Computed values

Sc₂Fe₃Si (#194); PBEsol+DMFT; largest local d moment surviving at long times in the paramagnet: 1.132 μ_B; maximum equal-time d-shell moment: 2.057 μ_B
HfTaGaC (#164), (101̄0) surface, film 13.7 angstroms in thickness; DFT-HSE06; calculated energy band gap: 0.00 eV
SrRhAuGa₂ (#67); HSEsol; DOS near E_F (about ±0.4 eV): 0.311 states/eV per atom
Mg₂ZnO₃ (#131), Hg_Zn, 1 in every 8 substituted; DFT-HSE06 (remark: doubtful: it includes the strain energy of another functional's geometry); ΔE_sub: 3.01 eV
Sb2SnTe5 (P1); r2SCAN+D3(BJ); formation energy: -0.04 eV/atom
Nb₄MoNi (#123); vdW-DF-C09; DOS near E_F (about ±0.4 eV): 1.023 states/eV per atom
CoAu₂CuSn₄ (#156), (112̄0) surface, film 8.2 angstroms in thickness; DFT-HSE06; work function Φ: 4.49 eV
Cs2BaThS4 (P2/m), As substituting for S (next to 1 Th), 25% As; DFT-r2SCAN; a: 8.008 Å; unit-cell edge length b: 4.288 Å; unit cell dimension c: 8.648 Å; mean shortest interatomic distance from the doping site: 3.017 Å; volumetric strain based on volume per atom: 3.778 %
Hg₂As₃Br (#15); MACE-MPA-0 (machine-learned potential); V/N: 27.7 Å3/atom
Ga₂Al₂N₃P (#160), (112̄0) surface, film 8.2 angstroms in thickness; HISS; calculated energy band gap: 1.93 eV
Ba₃SSe₂ (#164), neutral S_Se, 24-site supercell, all Δμ = 0 relative to the elemental phases; DFT-HSE06 (remark: doubtful: it includes the strain energy of another functional's geometry); formation enthalpy: 0.06 eV
TlAu₃O₆ (#12); r2SCAN+rVV10; calculated energy band gap: 1.26 eV
Ta₄VMn₅ (#123); DFT-HSE06; calculated energy band gap: 0.00 eV
TaNbCN (#186), neutral Nb_Ta, supercell of 32 atoms; HSEsol; DOS near E_F (about ±0.4 eV): 0.257 states/eV per atom
CdHg2ZnS4 (I-42m); DFT-r2SCAN; direction-averaged hole mass m_h (harmonic mean): 0.222 m_e
Mg₄Sc₄CoNi (#65); SevenNet-l3i5 (machine-learned potential); formation energy: -0.22 eV/atom
Sr₂Zn₃O₅, film, in (010) orientation,, ca. 8 Å thick, in the ordered crystal's own setting; sX-LDA; valence band maximum below the vacuum level: 5.54 eV
Sc₂O₃ (#167); DFT-r2SCAN; incompressibility: 188 GPa; vs experiment: Sc2O3 (Ia-3): bulk modulus 154 GPa
SrScP (P4/nmm); DFT-HSE06 (remark: doubtful: it includes the strain energy of another functional's geometry); formation energy: -1.00 eV/atom
Ti₄Pt₄Ge₃Si (#160), neutral V_Pt (site 3 of 4), 36-site supercell, all Δμ = 0 relative to the elemental phases; r2SCAN+SOC (remark: doubtful: it includes the strain energy of another functional's geometry); formation enthalpy: 3.75 eV
ScCu₄P₂ (#166), (112̄0) surface, film 3.9 angstroms in thickness; DFT-r2SCAN; E_surf: 1.12 J/m2
Ga₅Al₃As₄Sb₄ (#8), neutral V_Al (site 3 of 3), 32-site supercell, all Δμ = 0 relative to the elemental phases; DFT-PBEsol (remark: doubtful); formation enthalpy: 2.63 eV
Ba4SiCl4 (C2/m), (010) surface, 9.3 Å film; DFT-HSE06; calculated minimum direct band gap: 0.812 eV
K₂MnH₆ (#225); SevenNet-0 (machine-learned potential); V/N: 14.1 Å3/atom